Computed values

At the r2SCAN level, a (103) slab of Pd3NiFe8 [P4/mmm] shows a γ_surf of 2.1 J/m². According to strained cells' levels (r2SCAN, without spin-orbit coupling), InCd2AgS4 [Cm] has a deformation potential Ξ of the conduction band of 3.9 eV. According to r2SCAN, GaZnDy [P-6m2] has a cell volume per atom of 20 Å³ per atom. At the HSE06 level, BeWO4 [F-43m] shows a theoretical Eg (direct) of 6.72 eV, a bandgap calculated with spin–orbit coupling (SOC) of 6.36 eV, a density of 3.60 g/cm^3 and a decomposition energy (negative if stable) of -6 meV/atom. According to r2SCAN+rVV10, Cd2AsBr [Pmc21] has a density of 5.33 g/cm^3, a decomposition energy (negative if stable) of 30 meV/atom and an energy of cohesion of 2.26 eV atom⁻¹. According to r2SCAN, Nb2ON2F [P-1] has an average interband ε2 from 800 to 2500 nm of 11.3, an average 700–1350 nm optical absorption per particle volume for a small spherical nanoparticle in water of 12.1 μm² per μm³ and an average 400–700 nm optical absorption per particle volume for a small spherical nanoparticle in water of 7.1 μm² per μm³. At the linear response in r2SCAN level, Nb2Zr2C3O [R-3m] shows an electron-phonon interaction constant λ of 0.80. According to r2SCAN, Cu4MgNb2Te8 [I-4m2] (temperature: 600, carriers: holes, doping: 19) has a ratio of the maximum p-type power factor along the best axis to the worst-axis power factor at the same carrier concentration (AMSET, 600 K) of 4.2, a p-type zT_max at 600 K for an assumed κ_lat of 0.76, a valence-band deformation potential of 1.4 eV, an optical dielectric constant (AMSET input) of 7.5, a zero-frequency dielectric constant ε(0) given to AMSET of 8.2 and an effective polar phonon energy of 22 meV. At the perturbation theory (r2SCAN) level, Hg2GeTe4 [I-4] (temperature: 600, bands: hse06, carriers: holes, doping: 19) shows an optical dielectric constant (AMSET input) of 12.8. At the r2SCAN+U level, Mn3Ni5O12 [R-3] shows a max. atomic moment of 2.55 μ_B, a magnetisation μ0M of 0.06 T and an energy of the lowest non-ferromagnetic order relative to the ferromagnetic state of -43 meV per magnetic atom. According to r2SCAN+rVV10, ScSbTe3 [C2/c] (temperature: 300) has a c-axis κ_lat at room temperature from first-principles Boltzmann transport (r²SCAN) of 1.50 W/m·K. At the r2SCAN level, BiAuCa2 [P21/m] shows a rigidity modulus of 27 GPa and a Young's modulus of 66 GPa.